Calculated properties

Formula	Space group	Case	Theory	Cell volume per atom [A^3/atom]
SrMn2O4	C2/c, monoclinic	uniaxial strain ∥ [100]: +0.5%	PBE	12.7